First-principles data

Formula, Space group, System, Method, Remark, Result
hexagonal LaAg3Zn2, "P63/mmc, #194", "(10-10) face, thickness t = 3.9 Å", r2SCAN, -, density of states within about 0.2 eV of the Fermi level 0.582 states/eV per atom
monoclinic Sc5Ga2N7, "C2/m, #12", -, r2SCAN, -, hole mass (harmonic mean over directions) 0.443 m_e
hexagonal Hf3N, "P6322, #182", "Sn dopant on a Hf site (Sn_Hf), 1 out of 18", mBEEF, -, density of states within about 0.4 eV of the Fermi level 0.510 states/eV per atom
Sr4AgPtPd6Al8, I-42m, -, PBEsol, -, volume 20 Å³ per atom
rhombohedral TlInBr3, "R3, #146", "Hg dopant on an In site (Hg_In) (site 2 of 2), 1 out of 6", r2SCAN, -, lattice constant a 7.851 Å; lattice constant c 20.14 Å; mean distance from the doped site to its 6 nearest neighbours 2.885 Å; change in volume per atom -2.218 %
monoclinic ZrCu3, "C2/m, #12", "neutral Cu vacancy (V_Cu) (site 2 of 3), supercell of 36 atoms", PBEsol, -, density of states within about 0.4 eV of the Fermi level 0.887 states/eV per atom
tetragonal Ta4WCr, "P4/mmm, #123", "neutral W-on-Cr antisite defect (W_Cr), supercell of 24 atoms", r2SCAN, -, mean outward shift of the defect site's first shell of neighbours 0.035 Å; largest shift of a host atom 0.035 Å
orthorhombic Pb2Sb2O4ICl, "Amm2, #38", -, HSE06, -, elastic Debye temperature 201.2 K
monoclinic K2CdSnS4, "C2, #5", -, HISS, -, calculated smallest direct gap 3.495 eV
CdAlSbSe, R3m, "(11-20) surface, 19.5 Å film", r2SCAN, -, surface energy 0.5 J/m²
SrNi2In2, -, "(001) film, about 10 Å thick (on the ordered crystal's own axes), with Sn for the outermost In", mBEEF, doubtful, density of states within about 0.2 eV of the Fermi level 0.656 states/eV per atom
trigonal In6P4AsSb, "P3m1, #156", "neutral In vacancy (V_In) (site 1 of 6), supercell of 36 atoms", rev-vdW-DF2, "doubtful: the moment doesn't fit the electron count, so bands are partly filled on this k-mesh", net spin moment of the cell 1.667 μB; largest spin moment on one atom 0.184 μB